Computed values

Formula & Symmetry & Method & Orientationally averaged effective hole mass (harmonic average) [m_0] \\
\hline
K$_4$In$_4$AsP$_3$ & P1 & BEEF-vdW & 0.912 \\